First-principles data

Q: What does r2SCAN+D3(BJ) give for Nb$_{2}$VS$_{6}$ in Cm (remark: doubtful: the reference from which the result counts may be unsound)?
A: The enthalpy of mixing ΔH$_{mix}$ from the R3m end members NbS$_{2}$ and VS$_{2}$ is -7.322 meV/atom.